Calculated properties

## SrCa2P2 [P-3m1]
r²SCAN+rVV10 results
bulk modulus: 45 GPa

## orthorhombic SrCaSi [Pnma, orthorhombic]
r2SCAN results
bulk modulus: 37 GPa

## orthorhombic TlPbSe₂ [Pmmn, orthorhombic]
r²SCAN+rVV10 results
bulk modulus: 50 GPa

## tetragonal Sr₃AlO₄F [I4/mcm, tetragonal]
r2SCAN results
bulk modulus: 100 GPa

## 2H-AgAlO₂
r2SCAN results
bulk modulus: 175 GPa

## tetragonal CoIr₃ [I4/mmm, tetragonal]
PBEsol results
bulk modulus: 336 GPa

## MgCuAs [F-43m]
r2SCAN results
bulk modulus: 87 GPa

## orthorhombic Sr₂IrO₅ [Pnma, orthorhombic]
r²SCAN+rVV10 results
bulk modulus: 106 GPa